Simulation summary

a parallel bilayer of MoSi2N4 sliding from AbBcBbA BcCaCcB to AbBcBbA CaAbAaC stacking, under a vertical pressure of 4 GPa, sites lettered from the bottom, anions in capitals
functional: rev-vdW-DF2
remark: the same calculation in r2SCAN+rVV10 missed its lab check
shear DW width (FK model): 4.94 nm